Computed values

rev-vdW-DF2 predicts that the transition state for diffusion of H into the Mo(110) surface (the most weakly bound atom of an adsorbed layer of 10.7 H atoms/nm² (6 per cell), with the others left on the surface, between its most stable site up to 2.15 Å deep and that 2.15 to 4.3 Å deep) has a vibrational frequency of H in the fixed host (lower of two modes across the path) of 1243 cm⁻¹ and a vibrational frequency of H in the fixed host (higher of two modes across the path) of 2029 cm⁻¹. LAK on r2SCAN geometries gives a Ga atom (bonded to 6 O at 1.86 to 2.21 Å) in glassy Ga2O3 (defect-free, quenched sample 5) (remark: such values missed their lab check; a learned potential made the glass) a quadrupole coupling C_Q of ⁷¹Ga of -18.1 MHz. PBE0-D4//rev-vdW-DF2 gives solid Fe(C10H14O2)(CO)3 (C10H14O2 has SMILES CC(=O)OC1=CC(C)(C)CC=C1) (molecular crystal, space group P-1, 2 formula units per primitive cell) (remark: the same calculation in rev-vdW-DF2 missed its lab check on differences between like compounds; melting and decomposition are ignored; this method overstates metal-organics' vapor pressures, on average over tenfold) a log10 of the vapor pressure in Pa (25 °C) of 1.9, a log10 of the vapor pressure in Pa (75 °C) of 4.0, a log10 of the vapor pressure in Pa (125 °C) of 5.6 and a sublimation temperature at a vapor pressure of 1 Torr of 304 K. optB88-vdW//rev-vdW-DF2 predicts that Ru(acac)3 adsorbed on Al-terminated RuAl(100) precovered with 2.5 CH3 per nm² (1.61 nm² cell, acac: acetylacetonate) (remark: the same calculation in rev-vdW-DF2 missed its lab check on clean surfaces) has an adsorption energy (negative if bound) of -4.11 eV and a change in adsorption energy from the clean surface (positive if weaker) of -0.25 eV. r2SCAN ΔSCF on r2SCAN+rVV10 geometries gives a C atom (in C2H5Al; bonded to 3 H and C) of the adsorbed product of the step O-H* + O-AlEt2* → (O)2AlEt* + C2H6 (earlier: AlEt3 monomer binds at O-H and loses Et as C2H6) on OH-terminated amorphous InGaZnO4 (6.9 OH nm⁻²) (coverage 0.86 per nm²) (remark: its lab check passed, but had no case like this; one small patch, and a learned potential made the glass; the surface is metastable, as it has a lower form; the product may have lower forms) a core-level C 1s binding energy (from the vacuum level of the adsorbate-free surface, calibrated to one measured line) of 288.97 eV. r2SCAN-D4/SMD//B3LYP-D4 predicts that the breaking of the Zr-O bond by HCl(aq) in zirconium silicate modeled as the cluster Zr(OSiH3)2(OH)-OSiH3 (3 further explicit waters, etchant at 1 mol/L, its parts already together, a path on which the metal first binds the new group) (remark: this method missed its lab check; the change with temperature is unreliable; B3LYP-D4 and ωB97M-V disagree, so the saddle may be misplaced; the metal has fewer neighbors than in many solids, so may react far more easily than its film; the metal may hold too few waters; ωB97M-V's barriers on metals are below measured ones; forms with a further bridge, which can be much lower, were left out) has a log10 of the Eyring rate per bond in s⁻¹ (80 °C, 1 mol/L of preassociated etchant) of 3.6. r2SCAN ΔSCF on r2SCAN+rVV10 geometries predicts that an S atom (bonded to H and C, and to Hf of the surface; donating an H bond to O) of intact adsorbed BuSH on bare monoclinic HfO2(-111) (coverage 0.76 per nm²) (remark: its lab check passed, but had no case like this) has a core-level S 2p3/2 binding energy (from the vacuum level of the adsorbate-free surface, calibrated to one measured line) of 168.41 eV. r2SCAN+rVV10 gives perovskite SrTiO3:Na,Ta (1 Na_Sr + 1 Ta_Ti per 8 f.u.) (one quasi-random cell, stress-free, space group Cm, pseudocubic axes a ≤ b ≤ c) (remark: not checked against measurements) a lattice constant a of 3.897 Å, a lattice constant b of 3.907 Å, a lattice constant c of 3.907 Å, a volume per formula unit of 59.48 Å³, a mean bond angle at the anions that join octahedra of 170.0 degrees and a largest deviation of a cell angle from 90° of 0.1 degrees. PBEsol on r2SCAN geometries gives antimony substituting for nickel (SbNi) in nickel silicide (NiSi) (Pnma) (remark: not checked against measurements) a solution energy (against bulk Sb and bulk Ni) of 4.95 eV. harmonic transition-state theory on rev-vdW-DF2 gives the splitting of adsorbed SiHCl3 into adsorbed SiCl3 and one hydrogen adatom on Si-terminated TaSi2(10-12) with silicon predeposited at an areal density of 11.8 atoms/nm² (1.53 nm² cell) (remark: this method missed its lab check on clean surfaces' barriers; may be too fast, as any rise to the separated fragments isn't counted) a log10 of the forward rate constant in s⁻¹ (200 °C) of 5.0, a log10 of the forward rate constant in s⁻¹ (300 °C) of 6.2, a log10 of the forward rate constant in s⁻¹ (400 °C) of 7.0 and a log10 of the reaction probability per collision from the gas (300 °C) of -5.7. LC-ωPBE-D3(BJ)/SMD//B3LYP-D4 predicts that Si–O bond cleavage in SiF3-OGa(OH)2(H2O) (gallium silicate cluster model) by OH⁻ in aqueous solution (3 further explicit waters, etchant at 1 mol/L, associative path) (remark: this method missed its lab check; includes the metal's uptake of water; the metal may hold too few waters; forms with a further bridge, which can be much lower, were left out) has a Gibbs energy of the third intermediate relative to the separated reactants (adduct, 25 °C) of -66.9 kJ/mol and a Gibbs energy of the product complex relative to the separated reactants (25 °C) of -67.3 kJ/mol. PBE0-D3(BJ)//ωB97X-D3(BJ) gives the gas-phase dissociative electron attachment e⁻ + La(OAc)3 → La(OAc)2⁻ + OAc (remark: not checked against measurements) a thermochemical threshold energy at 0 K of 5.44 eV. DFT-PBEsol gives amorphous Nb3Al (melt-quenched) (remark: not fully relaxed; a learned potential made the glass) a typical distance from Al to the nearest Al of 2.73 Å, a typical distance from Al to the nearest Nb of 2.70 Å and a typical distance from Nb to the nearest Nb of 2.70 Å. LC-ωPBE-D3(BJ)/SMD//B3LYP-D4 predicts that the cleavage of the Si–Si bond in the Si cluster model Si(OH)3-SiH2SiH3 by HF in water (3 further explicit waters, etchant at 1 mol/L, associative path) (remark: this method missed its lab check; the change with temperature is unreliable) has a log10 of the Eyring rate per bond in s⁻¹ (80 °C, 1 mol/L of etchant) of -1.2. PBE0-D4//rev-vdW-DF2 gives solid Zr2(thd)2(OiPr)6 (molecular crystal, space group P-1, 1 formula unit per primitive cell, an ordered model of a disordered crystal) (remark: the same calculation in rev-vdW-DF2 missed its lab check on differences between like compounds; melting and decomposition are ignored; this method overstates metal-organics' vapor pressures, on average over tenfold; a very soft mode may overstate the entropy and pressure) a log10 of the vapor pressure in Pa (175 °C) of 4.4, a log10 of the vapor pressure in Pa (225 °C) of 6.2 and a log10 of the vapor pressure in Pa (275 °C) of 7.7. DD-PBE0 on HSE06 geometries predicts that germanium substituting for phosphorus (GeP) in cubic GaP (charge 0, spin 1/2, about C1 symmetry, nucleus: P with 4 Ga at 2.36 to 2.38 Å, 3.89 Å from the atom with the most spin) (remark: sensitive to the k-mesh) has a net spin on the atom (in its Voronoi cell) of 0.052 electrons. RPBE//rev-vdW-DF2 predicts that RhCl(CO)2* → Rh(CO)2* + Cl* (MnP-type RhSi(011), b < a < c, Si-terminated, precovered with 12.6 Si nm⁻²) (1.58 nm² cell) (remark: the surface itself rearranges; an adsorbed state may be short-lived; it may split as it lands; the saddle has no imaginary mode on a rigid slab; the search may have missed a lower arrangement of the layer; the saddle is mainly another motion than the bond's breaking) has an activation barrier from the adsorbed reactant of 0.13 eV. r2SCAN+rVV10 gives a surface O atom (bonded to Ti, and to Al of the adsorbate; accepting an H bond from O; 0.1 Å below the adsorbate-free surface's top heavy atom) beside the adsorbed product of the step O-H* + AlMe3 → O-AlMe2* + CH4 on hydroxylated anatase TiO2(001), with 4.7 terminal OH per nm² (coverage 0.78 per nm²) (remark: the real surface's full reconstruction is left out; the product may have lower forms) a bond length O-Ti of 1.77 Å, a bond length O-Al (to the adsorbate) of 1.83 Å and a hydrogen-bond length from H to its acceptor (accepted from O) of 1.58 Å. HSE06-D3(BJ)//r2SCAN+rVV10 predicts that the reaction GeH2(g) + Cl* → GeH2Cl* (insertion in a surface bond) at a surface Si atom on Cl-terminated Si(111) (1.15 nm² cell) (remark: not checked against measurements) has an adsorption energy before reaction (negative if bound) of -0.36 eV and a reaction energy (from the separated reactants to the product) of -1.88 eV. harmonic transition-state theory on optB88-vdW//rev-vdW-DF2 predicts that the reaction RuCl2(CO)3* + H* → RuCl(CO)3* + HCl* on the Ru(0001) surface (remark: the same calculation in rev-vdW-DF2 missed its lab check on barriers; a ligand is bound by another atom than usual; the path's real top is probably higher; only an estimate, as no saddle converged) has a log10 of the backward rate constant in s⁻¹ (300 °C, per site at unit coverages) of 8.0. r2SCAN ΔSCF on r2SCAN+rVV10 geometries predicts that a surface O atom (bonded to H and 2 La, and to Al of the adsorbate; 0.2 Å above the adsorbate-free surface's top heavy atom) beside the adsorbed product of the step O-AlMeCl* + H2O → O-AlCl(OH)* + CH4 (earlier: AlMe2Cl monomer binds at O-H and loses Me as CH4) on hydroxylated hexagonal La2O3(0001), with 10.0 OH per nm² (coverage 0.83 per nm²) (remark: its lab check passed, but had no case like this; one of several forms of this termination; the surface is metastable, as it has a lower form; the substrate's O line converged slowly; the product may have lower forms; a little less sure, as it converged slowly) has a core-level O 1s binding-energy shift (relative to the substrate's own line) of 3.66 eV and a final-state (screening) part of the O 1s shift (relative to the substrate's own line) of 1.74 eV. PBEsol ΔSCF on r2SCAN+rVV10 geometries predicts that a surface Co atom (bonded to H and 9 Co, and to C of the adsorbate; level with the adsorbate-free surface's top heavy atom) beside the adsorbed product of the step NMe2* → MeN=CH2* + H* (earlier: NMe2 is adsorbed alone) on bare (0001)-oriented cobalt surface (coverage 1.19 per nm²) (remark: its lab check passed, but had no case like this; the product may have lower forms; about the mean of a spin-split line) has a core-level Co 2p3/2 binding-energy shift (relative to the substrate's own line) of -0.09 eV. DD-PBE0 on HSE06 geometries predicts that the magnesium–titanium complex (MgZr–TiZr) in monoclinic ZrO2 (charge -1, spin 1/2, about C1 symmetry, nucleus: Ti with 7 O at 1.78 to 2.51 Å, part of the defect, 4.22 Å from the atom with the most spin) (remark: transition-metal guests' couplings missed their lab check; this charge is never the stable one) has an isotropic ⁴⁷Ti hyperfine coupling a of -0.02 MHz and an axial ⁴⁷Ti hyperfine coupling b (A∥ = a + 2b) of -0.05 MHz. DD-PBE0 on HSE06 geometries gives the germanium–yttrium complex (GeAl–YAl) in wurtzite AlN (P63mc) (charge 0, spin 1/2, about C1 symmetry, nucleus: Al with 4 N at 1.83 to 1.91 Å, 3.19 Å from the atom with the most spin) (remark: this charge is never the stable one; the isotropic part lacks core polarization) an isotropic ²⁷Al hyperfine coupling a of 10.9 MHz and an axial ²⁷Al hyperfine coupling b (A∥ = a + 2b) of 1.37 MHz. PBEsol ΔSCF on HSE06 geometries predicts that an O atom (bonded to 1 H at 0.96 Å, 1 Zn at 1.96 Å and 2 In at 2.20 to 2.36 Å; bonded to the added H; 3.1 Å into the amorphous InGaZnO4 from the interface) at an O vacancy with added H (charge +3; 2.1 Å into the amorphous InGaZnO4 from the interface) in a stack of amorphous Al2O3 on an amorphous InGaZnO4 substrate (remark: atoms' shifts narrowly missed their lab check; one small model of the interface; includes a wider rearrangement of the stack; an unsure alignment; atoms move off their sites; the passivant doesn't stay bonded at the defect) has a core-level O 1s binding-energy shift (relative to the same atom without the defect) of 2.23 eV, an initial-state part of the O 1s shift (relative to the same atom without the defect) of 1.41 eV and a final-state (screening) part of the O 1s shift (relative to the same atom without the defect) of 0.82 eV. PBEsol on r2SCAN geometries gives bismuth incorporated on the aluminum sublattice in purple plague (Fm-3m) (remark: not checked against measurements) a solution energy (against bulk Bi and bulk Al) of 1.83 eV. DFT-r2SCAN gives vacancy-mediated magnesium diffusion in Ru-Al compound Ru2Al3 (I4/mmm) (on Al's site, paired with a vacancy of Al) a Bader charge of Mg (in the lowest state) of 1.59 e, a magnetic moment of Mg (in the lowest state) of 0 μB, a relaxation volume (in the lowest state) of -3.2 Å³, a shortest Mg-Ru distance (in the lowest state) of 2.61 Å and a shortest Mg-Al distance (in the lowest state) of 2.68 Å. G0W0@ωB97X-D3(BJ)//ωB97X-D3(BJ) gives gaseous FeF3 (name: iron trifluoride) (remark: not checked against measurements) a binding energy of occupied level 7 (counted from the highest, with levels of like energy grouped) of 16.2 eV, a binding energy of occupied level 8 (counted from the highest, with levels of like energy grouped) of 16.2 eV, a binding energy of occupied level 9 (counted from the highest, with levels of like energy grouped) of 16.6 eV, a binding energy of occupied level 10 (counted from the highest, with levels of like energy grouped) of 18.8 eV, a binding energy of occupied level 11 (counted from the highest, with levels of like energy grouped) of 19.1 eV and a binding energy of occupied level 12 (counted from the highest, with levels of like energy grouped) of 36.0 eV. harmonic transition-state theory on RPBE//rev-vdW-DF2 predicts that CH3OH(ads) → CH3O(ads) + H(ads) on C54-TiSi2(131) (Si/Ti termination, a < b < c) has a log10 of the forward rate constant in s⁻¹ (200 °C) of 9.5, a log10 of the forward rate constant in s⁻¹ (300 °C) of 10.2, a log10 of the forward rate constant in s⁻¹ (400 °C) of 10.6, a log10 of the backward rate constant in s⁻¹ (300 °C, per site at unit coverages) of 2.4 and a log10 of the reaction probability per collision from the gas (300 °C) of -0.2. DD-r2SCAN gives the lanthanum–fluorine complex (La_Ca–F_i) in calcium fluoride (CaF2) (Fm-3m) (in its lowest form at each charge) (remark: the supercell may bias an open shell's anisotropy; not checked against measurements) a slope of the formation energy with tensile biaxial strain in the (001) plane (charge +1, Fermi level at the valence band top, minimum over orientations) of -143 meV/%, a slope of the formation energy with tensile biaxial strain in the (001) plane (charge +1, Fermi level at the valence band top, maximum over orientations) of -134 meV/%, a slope of the formation energy with tensile strain under uniaxial stress along [110] (charge +1, Fermi level at the valence band top, minimum over orientations) of -59 meV/% and a slope of the formation energy with tensile strain under uniaxial stress along [110] (charge +1, Fermi level at the valence band top, maximum over orientations) of -20 meV/%. DFT-r2SCAN predicts that an In atom (neighbours O at 2.05, 2.05, 2.23, 2.28, 2.38 and 2.40 Å; nearest metal Ga at 3.10 Å) in amorphous In-Ga-Zn oxide (In:Ga:Zn = 10:1:1) (defect-free, quenched sample 7) (remark: not checked against measurements; a learned potential made the glass) has an initial-state In 1s binding-energy shift (relative to its element's mean in the defect-free film) of 0.21 eV. DFT-HSE06 predicts that the aluminum–fluorine complex (AlSi–FO) in zircon-type HfSiO4 (in its lowest form at each charge) (remark: not checked against measurements) has a relaxation volume (charge 0) of 4.3 Å³, a slope of the formation energy with tensile biaxial strain in the (001) plane (charge 0) of -31 meV/%, a slope of the formation energy with tensile strain under uniaxial stress along [100] (charge 0, minimum over orientations) of -43 meV/% and a slope of the formation energy with tensile strain under uniaxial stress along [100] (charge 0, maximum over orientations) of 14 meV/%.